(10-14)-oriented rhombohedral Sn2Pd5Mn3 surface in R-3m / r2SCAN / workfunction 4.35 eV
(211)-oriented L10 PdCo surface / r2SCAN / workfunction 4.52 eV